Formula  Symmetry  Case  Method  Result
InZr2S4  P2/m  (001) slab  r2SCAN+rVV10  surface energy 0.17 J m⁻²
AgMg2AlTe4  I-4  -  DFT-r2SCAN  bulk modulus B0 42 GPa
SrCu(TeO3)2  C2/c  -  r2SCAN+U  modulus of elasticity in shear 23 GPa; E 59 GPa
LiCaSb  Pnma  -  DFT-r2SCAN  bulk modulus B0 38 GPa
IrBi3  Pnma  -  DFT (LDA)  magnetic moment per atom 0.00 μ_B/atom
BaZnGaF7  P21/c  -  r2SCAN0, of the electrons alone, at long wavelengths  optical birefringence 0.017; refraction index 1.494
La4Ge3  I-43d  -  DFT-HSE06  calculated electronic band gap 0.00 eV
SrGa12O19  P63mc  -  DFT-HSE06  formation energy -2.03 eV per atom
SrNi2Si  Pmmn  -  r2SCAN+rVV10  crystal density 5.34 g/cm3; energy above the convex hull of competing phases -46 meV per atom; atomisation energy per atom 4.64 eV per atom; density of states at the Fermi level 0.31 per eV per atom
FeCoB2  P21/m  -  DFT-r2SCAN  largest site-resolved magnetic moment 1.88 μ_B; net magnetization 0.00 T; absolute DOS spin polarization at EF 0.00 %; energy by which FM order is favored over the best competing order -46 meV per magnetic atom
CuZn2GaS4  I-4  -  DFT-HSE06  magnetic moment per atom 0.00 μ_B/atom
SrAg2In5  Immm  -  DFT-r2SCAN  crystal density 7.24 g/cm3; energy above the convex hull of competing phases 22 meV per atom; atomisation energy per atom 2.70 eV per atom; density of states at the Fermi level 0.32 per eV per atom